First-principles data

At the LDA+U+SOC level, SmBi$_2$O$_4$Cl (P4/mmm, #123) shows a maximum atom-resolved spin moment of 4.882 μB and a largest single-atom μ$_{orb}$ (magnitude) of 1.821 μB.
According to rMS-RPBEl, LuBiO$_2$ (R$\bar{3}$m, #166) (+0.75% strain applied along the [0001] axis) has a density of electronic states g(E) within roughly 0.2 eV on either side of the Fermi level of 0.125 states/eV per atom.